With HISS, we obtain for H at an interstitial site in amorphous In-Ga-Zn oxide (In:Ga:Zn = 2:3:1 at. ratio) (174-atom supercell, sample 2) (remark: a learned potential made the glass; the activation energy is too high, to judge by measurements) an activation energy for long-range migration out of the deepest trap site, charge +1 of 1.45 eV.